DFT results

Y2MnGa3 (space group P63/mmc); PBEsol+DMFT; highest long-lived on-site d-electron moment in the paramagnetic (PM) phase: 3.176 μB; max. d-shell μ_inst: 3.420 μB
VPdS2 (space group P-6m2, #187), (11-20) slab, slab thickness = 4.6 Å; PBEsol+DMFT; highest long-lived on-site d-electron moment in the paramagnetic (PM) phase: 0.599 μB; max. d-shell μ_inst: 1.879 μB; QP mass enhancement: 1.399
Zr6Ti3VAg2 (space group I4mm); PBEsol+DMFT; highest long-lived on-site d-electron moment in the paramagnetic (PM) phase: 0.743 μB; max. d-shell μ_inst: 2.100 μB; QP mass enhancement: 1.186
A15 Ta3Au (space group Pm-3n), Mn substituting for Ta, 1 in 24; PBEsol+DMFT; highest long-lived on-site d-electron moment in the paramagnetic (PM) phase: 3.013 μB; max. d-shell μ_inst: 3.295 μB